First-principles data

According to DD-RSH-CAM, Pd_Be in wurtzite BeO in P6_3mc, #186 (remark: this charge state isn't settled) has a dNN(Pd–O) at q = 0 of 2.01 Å, an off-center displacement of Pd (charge state 0) of 0.16 Å, a dNN(Pd–O) at q = -1 of 2.04 Å, an off-center displacement of Pd (charge state -1) of 0.04 Å, a dNN(Pd–O) at q = -2 of 2.08 Å and an off-center displacement of Pd (charge state -2) of 0.16 Å.

At the HSE06 level, Pd_i in MgAl2O4 spinel shows a dNN(Pd–O) at q = +3 of 1.98 Å, a dNN(Pd–O) at q = +2 of 2.03 Å, a dNN(Pd–O) at q = +1 of 1.87 Å, a dNN(Pd–O) at q = 0 of 1.90 Å and a dNN(Pd–O) at q = -2 of 2.21 Å.